Calculated properties

Calculations on the tantalum indium selenide Ta<sub>3</sub>In<sub>2</sub>Se<sub>6</sub> (space group #155) with DFT (PBEsol) yield a bulk modulus of 56 GPa. Calculations on the chromium molybdenum vanadium nitride Cr<sub>2</sub>MoVN<sub>4</sub> (space group #187) with DFT (PBEsol) yield a bulk modulus of 371 GPa. With PET-MAD-S 1.6 (machine-learned potential), we obtain for Al<sub>7</sub>P<sub>4</sub>Sb<sub>2</sub>As (space group #1) a bulk modulus of 67 GPa. With PET-OMat-S (machine-learned potential), we obtain for the Fe-Pt-Ni compound Fe<sub>4</sub>PtNi<sub>3</sub> (space group #160) a bulk modulus of 195 GPa. Calculations on SbTeS (space group #2) with DFT (PBEsol) yield a bulk modulus of 23 GPa. With PET-MAD-S 1.6 (machine-learned potential), we obtain for Zn<sub>2</sub>Cu<sub>2</sub>Sn<sub>3</sub>SiP<sub>8</sub> (space group #5) a bulk modulus of 73 GPa. Calculations on Mg<sub>4</sub>TeSeCl<sub>4</sub> (space group #12) with r2SCAN+D3(BJ) yield a bulk modulus of 31 GPa. With DFT (PBEsol), we obtain for the calcium gold antimonide CaAuSb (space group #186) a bulk modulus of 65 GPa.